First-principles data

According to HSE06, Sn substituting for Ga in HfZn3Ga3 in R-3m (1 in 12) has an average DOS within approximately ±0.4 eV of the Fermi level of 0.200 states/eV per atom. At the HSE06 level, the (10-10) surface of SrNiCu2 in R-3m (3.6 Å film) (remark: doubtful: it includes the strain energy of another functional's geometry) shows a surface energy of 1.15 J m⁻². According to r²SCAN+D3(BJ), Bi substituting for Se (site 2 of 3) in In4Se3S in P-6m2 (1 in 18) has a calculated max. energy gap near E_F of 0.561 eV and a calculated HOMO-LUMO gap of 0.000 eV. According to r²SCAN, orthorhombic Ga3 Mg1 Sn4 Sr2 in C222 (remark: doubtful: the k-mesh, or the interpolation on it, may be too coarse) has a lattice constant a of 6.928 Å, a b-axis length of 7.126 Å and a unit-cell parameter c of 10.87 Å.